Calculated properties

compound  space group  case  theory  remark  average DOS within approximately ±0.2 eV of the Fermi level [states/eV per atom]
CaMgSb  I4/mmm, tetragonal  -  MS-PBEl  -  0.223
As₂BaIrNi(100) surface  I4̄m2, tetragonal  4.0 Å film  r²SCAN+rVV10  -  0.780
In₃Mg₈(100) surface  C2/m, monoclinic  9.6 Å film  LDA  doubtful  0.557
InIr₄Y₅(110) surface  P4/mmm, tetragonal  9.4 Å film  PBEsol  doubtful  0.617